We ran WC on HfSi5C3Ge3 (Pm) and found that its mean density of states in a window of roughly ±0.4 eV centred on E_F is 0.298 states/eV per atom.
Measurements on Fe (Im-3m) find a saturation moment per atom of 2.2 μB (bcc). When Fe (Im-3m) (started as bcc) is calculated with LDA, the magnetic moment per atom is 1.9 μB/atom.